| formula | space group | case | theory | result |
|---|---|---|---|---|
| Sc2VO4 | C2/m | temperature: 300 | Boltzmann equation in r2SCAN+U | mean relative phonon linewidth at 300 K (BTE, r2SCAN+U) 1.10 %; κC/(κP + κC) at T = 300 K (r2SCAN+U phonon BTE) 1.00 % |
| O'3-NiNaO₂ | - | temperature: 300, grain: 1 | Boltzmann equation in r2SCAN+U | mean relative phonon linewidth at 300 K (BTE, r2SCAN+U) 1.60 %; κC/(κP + κC) at T = 300 K (r2SCAN+U phonon BTE) 1.00 % |
| NiFe2O4 | P4122 | temperature: 300 | Boltzmann equation in r2SCAN+U | mean relative phonon linewidth at 300 K (BTE, r2SCAN+U) 1.20 %; κC/(κP + κC) at T = 300 K (r2SCAN+U phonon BTE) 3.00 % |
| GeV₃O₉ | P4/ncc | temperature: 300 | Boltzmann equation in r2SCAN+U | mean relative phonon linewidth at 300 K (BTE, r2SCAN+U) 5.82 %; κC/(κP + κC) at T = 300 K (r2SCAN+U phonon BTE) 33.76 % |
| NbMnLaCaO₆ | P2₁ | temperature: 300 | Boltzmann equation in r2SCAN+U | mean relative phonon linewidth at 300 K (BTE, r2SCAN+U) 3.50 %; κC/(κP + κC) at T = 300 K (r2SCAN+U phonon BTE) 22.33 % |
| aluminum vanadium oxide (Al₂VO₅) | C2/c | temperature: 300 | Boltzmann equation in r2SCAN+U | mean relative phonon linewidth at 300 K (BTE, r2SCAN+U) 1.28 %; κC/(κP + κC) at T = 300 K (r2SCAN+U phonon BTE) 4.25 % |
| Rb2CoCl5 | P4/mmm | - | Boltzmann equation in r2SCAN+U | mean relative phonon linewidth at 300 K (BTE, r2SCAN+U) 9.39 % |
| nickel vanadium oxide (Ni₃V₂O₈) | Cmce | temperature: 300 | Boltzmann equation in r2SCAN+U+rVV10 | mean relative phonon linewidth at 300 K (BTE, r2SCAN+U) 1.33 %; κC/(κP + κC) at T = 300 K (r2SCAN+U phonon BTE) 3.12 % |
| scandium vanadium oxide (ScV₂O₆) | P1 | temperature: 300 | Boltzmann equation in r2SCAN+U | mean relative phonon linewidth at 300 K (BTE, r2SCAN+U) 2.60 %; κC/(κP + κC) at T = 300 K (r2SCAN+U phonon BTE) 17.00 % |
| manganese vanadium oxide (MnVO₄) | Pnma | temperature: 300 | Boltzmann equation in r2SCAN+U | mean relative phonon linewidth at 300 K (BTE, r2SCAN+U) 2.21 %; κC/(κP + κC) at T = 300 K (r2SCAN+U phonon BTE) 8.82 % |
| spinel Fe₂ZnO₄ | Fd-3m | temperature: 300 | Boltzmann equation in r2SCAN+U | mean relative phonon linewidth at 300 K (BTE, r2SCAN+U) 1.86 %; κC/(κP + κC) at T = 300 K (r2SCAN+U phonon BTE) 2.99 % |
| calcium tantalum molybdenum oxide (Ca₂TaMoO₆) | P2₁/c | temperature: 300, grain: 50 | Boltzmann equation in r2SCAN+U | mean relative phonon linewidth at 300 K (BTE, r2SCAN+U) 1.84 %; κC/(κP + κC) at T = 300 K (r2SCAN+U phonon BTE) 7.95 % |
| calcium magnesium vanadium oxide (CaMg₁₄VO₁₆) | P4/mmm | - | Boltzmann equation in r2SCAN+U | mean relative phonon linewidth at 300 K (BTE, r2SCAN+U) 0.90 % |
| sodium manganese chloride (Na₃Mn₂Cl₈) | P-1 | temperature: 300 | Boltzmann equation in r2SCAN+U+rVV10 | mean relative phonon linewidth at 300 K (BTE, r2SCAN+U) 8.47 % |
| silver copper manganese oxide (Ag₂CuMnO₄) | C2/m | temperature: 300, grain: 20 | Boltzmann equation in r2SCAN+U | mean relative phonon linewidth at 300 K (BTE, r2SCAN+U) 1.09 %; κC/(κP + κC) at T = 300 K (r2SCAN+U phonon BTE) 0.98 % |
| Ni34Tc3O40 | I4/mmm | - | Boltzmann equation in r2SCAN+U | mean relative phonon linewidth at 300 K (BTE, r2SCAN+U) 1.65 % |
| lanthanum molybdenum oxide (LaMoO₃) | Pnma | temperature: 300, grain: 50 | Boltzmann equation in r2SCAN+U | mean relative phonon linewidth at 300 K (BTE, r2SCAN+U) 2.20 %; κC/(κP + κC) at T = 300 K (r2SCAN+U phonon BTE) 7.12 % |
| magnesium vanadium oxide (Mg₃VO₄) | P2/c | - | Boltzmann equation in r2SCAN+U | mean relative phonon linewidth at 300 K (BTE, r2SCAN+U) 0.66 % |
| pyrochlore V₂Lu₂O₇ | - | - | Boltzmann equation in r2SCAN+U | mean relative phonon linewidth at 300 K (BTE, r2SCAN+U) 13.3 % |
| Rb2NaVOF5 | I4mm | temperature: 300 | Boltzmann equation in r2SCAN+U | mean relative phonon linewidth at 300 K (BTE, r2SCAN+U) 4.63 %; κC/(κP + κC) at T = 300 K (r2SCAN+U phonon BTE) 9.49 % |
| LiVF3 | R3c | temperature: 300 | Boltzmann equation in r2SCAN+U | mean relative phonon linewidth at 300 K (BTE, r2SCAN+U) 3.98 %; κC/(κP + κC) at T = 300 K (r2SCAN+U phonon BTE) 17.44 % |
| manganese palladium oxide (MnPd₃O₆) | P2/m | temperature: 300 | Boltzmann equation in r2SCAN+U | mean relative phonon linewidth at 300 K (BTE, r2SCAN+U) 0.84 %; κC/(κP + κC) at T = 300 K (r2SCAN+U phonon BTE) 0.90 % |
| VLi₅Si₂O₈ | P2₁ | temperature: 300 | Boltzmann equation in r2SCAN+U | mean relative phonon linewidth at 300 K (BTE, r2SCAN+U) 2.01 %; κC/(κP + κC) at T = 300 K (r2SCAN+U phonon BTE) 10.41 % |